Calculated properties

Crystal & Symmetry & Case & expt. & Method & Result \\
\hline
wurtzite ZnSe & P63mc & (10-10)-oriented surface, slab thickness = 3.5 Å & ZnSe (cubic, F-43m): electron affinity 4.09 eV & PBEsol & electron affinity 3.61 eV \\
InBPSb & P3m1 & (11-20) surface, 5.8 Å film & - & PBEsol & computed smallest direct gap 0.574 eV \\